- Cu4SnGeS6 [Cm], +3% biaxial strain in the (100) plane: DFT (r2SCAN) volume per atom 19.9 A^3/atom